* 2H-WSe2, Pt on the W site (Pt_W): HSE06 ZPL position for electron capture by a center of charge 0 0.76 eV, Franck–Condon shift for electron capture at charge 0 0.06 eV, luminescence peak if a centre of charge 0 captures an electron radiatively 0.70 eV, free-to-bound emission linewidth at room temperature (electron capture in charge state 0) 0.13 eV